{"formula": "Pt3Nb", "case": "(100) film, ~9 Å thick", "xc": "r2SCAN", "density of states N(E) averaged over approximately E_F ± 0.2 eV [states/eV per atom]": 0.595}
{"formula": "Zr2ScN3", "case": "(10-10) film, roughly 11 Å in thickness, corresponding to a {211} face of the cubic parent", "xc": "LDA", "density of states N(E) averaged over approximately E_F ± 0.2 eV [states/eV per atom]": 0.404}